## the reaction Ru(cymene)(chd)* + O* → Ru(cyclo[C(CH(CH2)(CH3))CHCHC(CH3)CHCH])(chd)* + OH* on Ru(10-15), chd: 1,3-cyclohexadiene, cymene: p-cymene
r2SCAN+rVV10//rev-vdW-DF2 results
remark: the same calculation in rev-vdW-DF2 missed its lab check; close to its periodic image, so may depend on the cell's size; the barrier may be far too high, as the path may not begin at the reactant's lowest pose
activation barrier from the separately adsorbed reactants: 2.07 eV

## amorphous In-Ga-Zn oxide (In:Ga:Zn = 4:1:1), O atom (bonded to 4 In; 2.82 Å from the defect) at an O vacancy holding two H (charge 0; as two H on metals; the missing O was bonded to 3 In and 1 Zn; nearest metals In at 2.1 Å, In at 2.1 Å, In at 2.1 Å, In at 3.3 Å and In at 3.8 Å)
LAK on r2SCAN geometries results
remark: such values missed their lab check; a learned potential made the glass; includes a lasting rearrangement of the glass; the sign means little, as η is near 1
quadrupole coupling C_Q of ¹⁷O: -1.89 MHz